gallium antimonide (GaSb) (space group F-43m), Mg_Ga at the Ga core of the 90° Shockley partial dislocation, Burgers vector 1/6⟨112⟩, line along ⟨110⟩, glide plane (111), core structure: glide set, with the double-period reconstruction, one defect per 17.3 Å of line by r2SCAN => distance from Mg to its nearest atom (at the core, charge -1) 2.78 Å, Löwdin charge of Mg (at the core, charge -1) 1.35 e, distance of its best site from the core's centre (charge -1) 3.3 Å, excess Voronoi volume of its best site in the clean core (charge -1) 6.4 %